Calculated properties

rev-vdW-DF2 predicts that the (10-11) surface of BaSr4 (R-3m) (10.9 Å film) has a DOS within ~0.2 eV of E_F of 1.413 states/eV per atom.

DFT-r2SCAN gives a neutral O interstitial defect in rhombohedral copper gallium sulfide (R-3m, rhombohedral) (28-atom cell, chemical potentials of the pure elements) a ΔE_f of -1.0 eV.

revPBE predicts that the (001) surface of NbIrSi (Pnma) (7.3 Å film) has a vacuum work function of 4.1 eV.

DFT (LDA) predicts that a sheet of InTe has an electron affinity of 4.1 eV.

PBE+rVV10L predicts that a sheet of monoclinic ordered Hf0.5Zr0.5S2 (C2/m, monoclinic) (2L) has an ionization energy of 6.4 eV.

DFT-HSE06 predicts that the (110) surface of rock-salt MgSe (Fm-3m) (9.7 Å film) has an ionization energy of 5.3 eV.

PET-OMat-S (machine-learned potential) gives Ga at the Ge position (site 2 of 2) in tetragonal ordered Hf0.5Zr0.5GeO4 (I-4, tetragonal) (substitution level 1/4) a ΔE_sub of 1.4 eV.

rSCAN gives orthorhombic TiNiAl4(010) surface (Amm2, orthorhombic) (7.8 Å thin film) (remark: doubtful: it includes the strain energy of another functional's geometry) a γ_surf of 1.6 J/m².